Computed values

1. Mn7SiO16 (space group Cmmm), (661) surface: r2SCAN+U γ_surf 1.9 J/m^2
2. pseudowollastonite-type BaGeO3 (space group C2/c), (11-1) surface: r²SCAN γ_surf 0.6 J/m^2
3. Ti4MnCo3 (space group #229), (1 1 0) slab: r²SCAN γ_surf 2.3 J/m^2
4. K6PbMgSc4S12 (space group #10), (1 1 0) slab: r²SCAN γ_surf 0.4 J/m^2
5. Hf2MnCo (space group #123), (1 0 2) slab: r²SCAN γ_surf 1.9 J/m^2
6. La5Rh3Se2 (space group #166), (01-12) slab: r²SCAN γ_surf 0.8 J/m^2
7. Gd5Ru2O12 (space group #12), (1 1 -2) slab: r²SCAN γ_surf 1.0 J/m^2
8. K2HgZnH4 (space group #121), (3 0 1) slab: r²SCAN (remark: perhaps lowered by a distortion) γ_surf 0.2 J/m^2
9. MnRhIr (space group #123), (2 0 1) slab: r²SCAN γ_surf 2.7 J/m^2
10. Mg3V7Si5O20 (space group C2/m), (100) surface: r2SCAN+U (remark: may be polar) γ_surf 2.1 J/m^2
11. ZnInGaS4 (space group #82), (1 0 1) slab: r2SCAN+rVV10 (remark: may be polar) γ_surf 0.7 J/m^2
12. Ag2TeO3 (space group #14), (1 1 0) slab: r²SCAN γ_surf 0.3 J/m^2